First-principles data

compound & symmetry & system & functional & remark & formation energy from the elements [eV atom⁻¹] \\
\hline
CaHgBi & F-43m & - & PET-MAD-S 1.6 (machine-learned potential) & - & -0.53 \\
TaNbVN3 & P3m1 & - & PBE & doubtful: it includes the strain energy of another functional's geometry & -1.05 \\
Ga1 Ge2 In1 Te5 & R3m & - & rev-vdW-DF2 & - & -0.17 \\
Co1 Ni2 Pt1 & Pmmm & - & PBE & - & -0.04 \\
Fe6 Ga6 Y1 & Immm & - & PBE & - & -0.32 \\
C1 N2 Nb2 W1 & C2 & - & WC & doubtful: it includes the strain energy of another functional's geometry & -0.88 \\
B2 Mn1 Ni1 P2 & Pm & - & PBEsol & - & -0.10 \\
As1 Ga3 P1 Sb1 & P3m1 & - & revTPSS & doubtful: it includes the strain energy of another functional's geometry & -0.21 \\
ordered In0.5Al0.5N & Pmc21 & - & PBE+D3 & doubtful: it includes the strain energy of another functional's geometry & -0.82 \\
Bi2Sb2SeTe5 & - & sheet & PBEsol & - & -0.15 \\
Al6 Ni2 Ru1 & P-3m1 & - & LAK & - & -0.34 \\
Ag2 Cu3 Pt1 & Cm & - & PBEsol & - & 0.04 \\
Cl2 Co1 F2 Mn1 & Cmmm & - & LDA & - & -1.38 \\
Al3 O6 V1 & R3 & - & rSCAN & doubtful: it includes the strain energy of another functional's geometry & -3.17 \\
Cd1 Hg1 Se1 Te1 & P3m1 & - & PBE & - & -0.37 \\
S1 Se3 Te1 Zn5 & Imm2 & - & PET-OMAD-S (machine-learned potential) & - & -0.63 \\